First-principles data

monoclinic zirconium(IV) oxide in P21/c, No. 14, vacancy–Mg defect pair (VO–MgZr), charge -1, spin 1/2, on the O site with 3 Zr at a mean 2.09 Å, about C1 symmetry, nucleus: Zr with 7 O at 2.06 to 2.27 Å, 3.4 Å from the atom with the most spin by HSE06 (remark: hardly checked against measurements for such a metal; much of the isotropic part may be the PAW potential's error; the isotropic part is numerically unsure by about 3 MHz; the orbital term is left out, and may be large; the isotropic part lacks core polarization) -> A(⁹¹Zr) principal value (smallest in magnitude) -8.88 MHz, ⁹¹Zr principal hyperfine coupling constant of intermediate magnitude -9.96 MHz, ⁹¹Zr hyperfine interaction tensor eigenvalue of greatest magnitude -10.8 MHz